{"compound": "Pt_Mo point defect in suspended monolayer 2H-MoTe2", "method": "r2SCAN+rVV10", "remark": "such values missed their lab check", "(0/-) thermodynamic transition level above the valence band edge [eV]": 0.86, "(0/-) thermodynamic transition level below the conduction band edge [eV]": 0.31, "defect level ε(0/-1) with respect to the vacuum level [eV]": -4.22, "(-/2-) thermodynamic transition level above the valence band edge [eV]": 1.40, "(-/2-) thermodynamic transition level below the conduction band edge [eV]": -0.23, "defect level ε(-1/-2) with respect to the vacuum level [eV]": -3.68}